The point defect Mg_C in 4H-SiC (4H host, 1×10²⁰ cm⁻³ of uncharged defects, Mg shifted off the k-type C site, akin to an interstitial next to a vacancy) was studied in PBEsol (partly with r2SCAN force constants) + T-matrix and Boltzmann transport (remark: the same calculation in r2SCAN missed its lab check; from a small supercell, whose images affect the defect strongly), where its mean defect-induced phonon scattering rate at 2 THz equals 0.95 ns⁻¹, its mean defect-induced phonon scattering rate at 3 THz equals 6.6 ns⁻¹, its mean defect-induced phonon scattering rate at 4 THz equals 39 ns⁻¹, its mean defect-induced phonon scattering rate at 6 THz equals 220 ns⁻¹, its mean defect-induced phonon scattering rate at 8 THz equals 210 ns⁻¹ and its mean defect-induced phonon scattering rate at 12 THz equals 220 ns⁻¹. The point defect P_Ge in Ge ([defect] = 1×10²⁰ cm⁻³, q = +1, ignoring scattering from mobile carriers) was studied in r2SCAN + T-matrix and Boltzmann transport (remark: this method missed its lab check on dopants that give free carriers), where its mean defect-induced phonon scattering rate at 0.5 THz equals 0.0041 ns⁻¹, its mean defect-induced phonon scattering rate at 1 THz equals 0.068 ns⁻¹, its mean defect-induced phonon scattering rate at 1.5 THz equals 0.42 ns⁻¹, its mean defect-induced phonon scattering rate at 2 THz equals 5.0 ns⁻¹, its mean defect-induced phonon scattering rate at 3 THz equals 28 ns⁻¹ and its mean defect-induced phonon scattering rate at 4 THz equals 27 ns⁻¹. A vacancy on P's site in zinc-blende BP (F-43m) (charge +1, no free-carrier scattering, 1e20 defects/cm³) was studied in PBEsol (partly with r2SCAN force constants) + T-matrix and Boltzmann transport (remark: the same calculation in r2SCAN missed its lab check on dopants that give free carriers; from a small supercell, whose images affect the defect strongly; a lower structure may have been missed; this charge state may not be the stable one), where its mean defect-induced phonon scattering rate at 1.5 THz equals 0.36 ns⁻¹, its mean defect-induced phonon scattering rate at 2 THz equals 1.2 ns⁻¹, its mean defect-induced phonon scattering rate at 3 THz equals 6.7 ns⁻¹, its mean defect-induced phonon scattering rate at 4 THz equals 26 ns⁻¹, its mean defect-induced phonon scattering rate at 6 THz equals 180 ns⁻¹ and its mean defect-induced phonon scattering rate at 8 THz equals 170 ns⁻¹. The point defect B_P in GaP ([defect] = 1×10²⁰ cm⁻³, q = -2, ignoring scattering from mobile carriers) was studied in HSE06 (partly with r2SCAN force constants) + T-matrix and Boltzmann transport (remark: the same calculation in r2SCAN missed its lab check on dopants that give free carriers; the defect's scattering is probably a little low), where its mean defect-induced phonon scattering rate at 0.5 THz equals 0.0013 ns⁻¹, its mean defect-induced phonon scattering rate at 1 THz equals 0.025 ns⁻¹, its mean defect-induced phonon scattering rate at 1.5 THz equals 0.13 ns⁻¹, its mean defect-induced phonon scattering rate at 2 THz equals 0.68 ns⁻¹ and its mean defect-induced phonon scattering rate at 3 THz equals 22 ns⁻¹. The point defect B_N in β-Si3N4 (N site at Wyckoff position 2c (3-fold axis), charge state 0, relaxed geometry with off-site B, defect density 1e20 cm⁻³) was studied in PBEsol (partly with r2SCAN force constants) + T-matrix and Boltzmann transport (remark: the same calculation in r2SCAN missed its lab check; this method makes the pure crystal's conductivity far too high), where its mean defect-induced phonon scattering rate at 2 THz equals 0.58 ns⁻¹, its mean defect-induced phonon scattering rate at 3 THz equals 5.4 ns⁻¹, its mean defect-induced phonon scattering rate at 4 THz equals 6.1 ns⁻¹, its mean defect-induced phonon scattering rate at 6 THz equals 72 ns⁻¹, its mean defect-induced phonon scattering rate at 8 THz equals 100 ns⁻¹ and its mean defect-induced phonon scattering rate at 12 THz equals 110 ns⁻¹. Within PBEsol (partly with r2SCAN force constants) + T-matrix and Boltzmann transport, Li on Al's site in wurtzite AlN (P63mc) (neutral, 2 unpaired electrons, 1e20 defects/cm³) (remark: the same calculation in r2SCAN missed its lab check; leaves out scattering by the defect's spin or reorientation; the change in the bonds probably reaches beyond the atoms calculated; rough, as its electronic state depends on the k-points; sensitive to a small gap between the defect's levels) is found to have a mean defect-induced phonon scattering rate at 2 THz of 1.9 ns⁻¹, a mean defect-induced phonon scattering rate at 3 THz of 9.2 ns⁻¹, a mean defect-induced phonon scattering rate at 4 THz of 28 ns⁻¹, a mean defect-induced phonon scattering rate at 6 THz of 190 ns⁻¹, a mean defect-induced phonon scattering rate at 8 THz of 140 ns⁻¹ and a mean defect-induced phonon scattering rate at 12 THz of 160 ns⁻¹. Sb on Ga's site in beta-Ga2O3 (C2/m) (octahedral Ga site, charge +2, no free-carrier scattering, 1e20 defects/cm³) was studied in PBEsol (partly with r2SCAN force constants) + T-matrix and Boltzmann transport (remark: the same calculation in r2SCAN missed its lab check on dopants that give free carriers; the defect's scattering is probably a little low; the longest shear waves are probably too slow), where its mean defect-induced phonon scattering rate at 1 THz equals 0.19 ns⁻¹. Within r2SCAN + T-matrix and Boltzmann transport, the point defect As_Zn in ZnO ([defect] = 1×10²⁰ cm⁻³, q = +3, ignoring scattering from mobile carriers) (remark: this method missed its lab check on dopants that give free carriers; the defect's scattering is probably a little low; the longest shear waves are probably too slow) is found to have a mean defect-induced phonon scattering rate at 0.5 THz of 0.054 ns⁻¹ and a mean defect-induced phonon scattering rate at 1 THz of 0.78 ns⁻¹. Within PBEsol (partly with r2SCAN force constants) + T-matrix and Boltzmann transport, the point defect Ru_Al in AlAs ([defect] = 1×10²⁰ cm⁻³, q = +1, ignoring scattering from mobile carriers) (remark: the same calculation in r2SCAN missed its lab check on dopants that give free carriers; the defect's scattering is probably a little low) is found to have a mean defect-induced phonon scattering rate at 0.5 THz of 0.024 ns⁻¹, a mean defect-induced phonon scattering rate at 1 THz of 0.41 ns⁻¹, a mean defect-induced phonon scattering rate at 1.5 THz of 3.3 ns⁻¹, a mean defect-induced phonon scattering rate at 2 THz of 33 ns⁻¹, a mean defect-induced phonon scattering rate at 3 THz of 40 ns⁻¹ and a mean defect-induced phonon scattering rate at 4 THz of 47 ns⁻¹. The point defect Ti_Ga in ZnInGaO4 (No. 160) (ordered cell, defect charge +1, defect density 1e20 cm⁻³, scattering by free carriers not included) was studied in HSE06 (partly with r2SCAN force constants) + T-matrix and Boltzmann transport (remark: the same calculation in r2SCAN missed its lab check on dopants that give free carriers; the defect's scattering is probably a little low; the real, disordered material conducts heat much less well), where its mean defect-induced phonon scattering rate at 0.5 THz equals 0.0044 ns⁻¹, its mean defect-induced phonon scattering rate at 1 THz equals 0.060 ns⁻¹, its mean defect-induced phonon scattering rate at 1.5 THz equals 0.27 ns⁻¹, its mean defect-induced phonon scattering rate at 2 THz equals 0.85 ns⁻¹, its mean defect-induced phonon scattering rate at 3 THz equals 24 ns⁻¹ and its mean defect-induced phonon scattering rate at 4 THz equals 10 ns⁻¹. The point defect Cu_Ga in GaN (charge state -1, 1 unpaired electron, free-carrier scattering neglected, defect concentration 1 × 10²⁰ cm⁻³) was studied in PBEsol (partly with r2SCAN force constants) + T-matrix and Boltzmann transport (remark: the same calculation in r2SCAN missed its lab check on dopants that give free carriers; the defect's scattering is probably a little low; leaves out scattering by the defect's spin or reorientation; sensitive to a small gap between the defect's levels), where its mean defect-induced phonon scattering rate at 1 THz equals 19 ns⁻¹, its mean defect-induced phonon scattering rate at 1.5 THz equals 290 ns⁻¹, its mean defect-induced phonon scattering rate at 2 THz equals 180 ns⁻¹, its mean defect-induced phonon scattering rate at 3 THz equals 120 ns⁻¹, its mean defect-induced phonon scattering rate at 4 THz equals 64 ns⁻¹ and its mean defect-induced phonon scattering rate at 6 THz equals 52 ns⁻¹. Within r2SCAN + T-matrix and Boltzmann transport, In on Si's site in zinc-blende GeSi (F-43m) (ordered model, charge -1, no free-carrier scattering, 1e20 defects/cm³) (remark: this method missed its lab check on dopants that give free carriers; the real, disordered material conducts heat much less well) is found to have a mean defect-induced phonon scattering rate at 0.5 THz of 0.020 ns⁻¹, a mean defect-induced phonon scattering rate at 1 THz of 0.46 ns⁻¹, a mean defect-induced phonon scattering rate at 1.5 THz of 6.0 ns⁻¹, a mean defect-induced phonon scattering rate at 2 THz of 200 ns⁻¹, a mean defect-induced phonon scattering rate at 3 THz of 73 ns⁻¹ and a mean defect-induced phonon scattering rate at 4 THz of 55 ns⁻¹.